Simulation summary

crystal, symmetry, theory, atomic volume [A^3/atom]
rhombohedral ZnSiN2, R-3m, PBEsol, 8.6